Sn2S3Se [P3m1] (-1.2% biaxial strain in the (0001) plane) was studied in PBE+D3(BJ), where its perpendicular strain ε⊥ along the (0001) normal equals 0.905 %.

ordered Mg0.25Zn0.75O [P3m1] ((0001) in-plane biaxial strain of +0.5%) was studied in GGA-PBE, where its perpendicular strain ε⊥ along the (0001) normal equals -0.486 %.

Within r²SCAN, ordered Sn0.875Si0.125 [P3m1] ((0001) in-plane biaxial strain of -0.75%) is found to have a perpendicular strain ε⊥ along the (0001) normal of 0.316 %.

Within PBE+D3(BJ), Mo1 S3 Se1 W1 [P3m1] ((0001) in-plane biaxial strain of -4.5%) is found to have a perpendicular strain ε⊥ along the (0001) normal of 1.647 %.

Within GGA-PBEsol, Mg1 S1 [P6_3mc] ((0001) in-plane biaxial strain of +1%) is found to have a perpendicular strain ε⊥ along the (0001) normal of -0.882 %.

Within GGA-PBE, Nb1 O6 Ta2 [P-3m1] ((0001) in-plane biaxial strain of -2.4%) is found to have a perpendicular strain ε⊥ along the (0001) normal of 4.415 %.

Si2CGe [P3m1] (-0.5% biaxial strain in the (0001) plane) was studied in GGA-PBEsol, where its perpendicular strain ε⊥ along the (0001) normal equals 0.352 %.

Cd4 S1 Se2 Te1 [P3m1] ((0001) in-plane biaxial strain of +0.75%) was studied in r²SCAN, where its perpendicular strain ε⊥ along the (0001) normal equals -0.662 %.

Within PBE+D3(BJ), Hf1 S6 Sn1 Zr1 [P3m1] ((0001) in-plane biaxial strain of +2%) is found to have a perpendicular strain ε⊥ along the (0001) normal of -1.036 %.

Ca1 Co10 Ti1 [P6/mmm] ((0001) in-plane biaxial strain of -4.5%) was studied in GGA-PBE (remark: doubtful), where its perpendicular strain ε⊥ along the (0001) normal equals 3.009 %.

As1 Ga6 P5 [P3m1] ((0001) in-plane biaxial strain of +2%) was studied in GGA-PBE, where its perpendicular strain ε⊥ along the (0001) normal equals -0.662 %.

Within GGA-PBEsol, berlinite (AlPO4) ((0001) in-plane biaxial strain of -1.6%) is found to have a perpendicular strain ε⊥ along the (0001) normal of 0.375 %.

Within rVV10, hexagonal GeSb4Te7 ((0001) in-plane biaxial strain of -1%) is found to have a perpendicular strain ε⊥ along the (0001) normal of 1.103 %.

Within GGA-PBE, C1 Mo1 N1 Nb1 [P3m1] ((0001) in-plane biaxial strain of +1.2%) is found to have a perpendicular strain ε⊥ along the (0001) normal of -0.563 %.

C1 Cr1 N1 Zr1 [R3m] ((0001) in-plane biaxial strain of -0.5%) was studied in GGA-PBEsol (remark: not the ground state), where its perpendicular strain ε⊥ along the (0001) normal equals 0.318 %.

In9 La2 Mg1 [P-3m1] ((0001) in-plane biaxial strain of +1.5%) was studied in r²SCAN, where its perpendicular strain ε⊥ along the (0001) normal equals -0.904 %.

Within GGA-PBE, ordered Ge1.5Si1.5N4 [R-3m] ((0001) in-plane biaxial strain of +1.5%) is found to have a perpendicular strain ε⊥ along the (0001) normal of -0.381 %.

Within GGA-PBE, Cl3 K2 Na1 [P-3m1] ((0001) in-plane biaxial strain of +1.2%) is found to have a perpendicular strain ε⊥ along the (0001) normal of -1.072 %.

Cd1 S6 Zn5 [P3m1] ((0001) in-plane biaxial strain of +1.5%) was studied in GGA-PBEsol, where its perpendicular strain ε⊥ along the (0001) normal equals -0.962 %.

Within r²SCAN, Al1 Rh4 Sb1 Zr2 [R-3m] ((0001) in-plane biaxial strain of +1%) is found to have a perpendicular strain ε⊥ along the (0001) normal of -1.167 %.

Al2NP [R3m] (+1% biaxial strain in the (0001) plane) was studied in PBE+D3(BJ), where its perpendicular strain ε⊥ along the (0001) normal equals -0.419 %.

Within GGA-PBEsol, Cl3 Cs2 I3 Tl2 [R3m] ((0001) in-plane biaxial strain of -1%) is found to have a perpendicular strain ε⊥ along the (0001) normal of 1.291 %.

Within GGA-PBE, F2 Lu1 Se2 Y1 [R-3m] ((0001) in-plane biaxial strain of -1.6%) is found to have a perpendicular strain ε⊥ along the (0001) normal of 0.740 %.

Within r2SCAN+D3(BJ), In3GaTe4 [P3m1] (-3% biaxial strain in the (0001) plane) is found to have a perpendicular strain ε⊥ along the (0001) normal of 2.090 %.

Cd2 S3 Se1 Zn2 [P3m1] ((0001) in-plane biaxial strain of +1.5%) was studied in GGA-PBEsol, where its perpendicular strain ε⊥ along the (0001) normal equals -1.114 %.

WMoS4 [R3m] (+1.5% biaxial strain in the (0001) plane) was studied in PBE+D3(BJ), where its perpendicular strain ε⊥ along the (0001) normal equals -0.756 %.

Co2 Mo2 Ni1 Si4 [P3m1] ((0001) in-plane biaxial strain of -3%) was studied in GGA-PBEsol, where its perpendicular strain ε⊥ along the (0001) normal equals 2.829 %.

Bi2 Mg1 O6 Ti1 [R-3] ((0001) in-plane biaxial strain of +0.5%) was studied in GGA-PBEsol, where its perpendicular strain ε⊥ along the (0001) normal equals -0.245 %.

Within r2SCAN+rVV10, ZrMoSe3Te [P3m1] (-0.8% biaxial strain in the (0001) plane) is found to have a perpendicular strain ε⊥ along the (0001) normal of 0.479 %.

Mo1 N3 Ta1 W1 [R3] ((0001) in-plane biaxial strain of -1.5%) was studied in GGA-PBE, where its perpendicular strain ε⊥ along the (0001) normal equals 0.890 %.

Hf2 S3 Se3 Zr1 [P3m1] ((0001) in-plane biaxial strain of -1.5%) was studied in r2SCAN+D3(BJ), where its perpendicular strain ε⊥ along the (0001) normal equals 0.614 %.

Within GGA-PBE, Ti3P2S3 [P-62m] (-1% biaxial strain in the (0001) plane) is found to have a perpendicular strain ε⊥ along the (0001) normal of 0.611 %.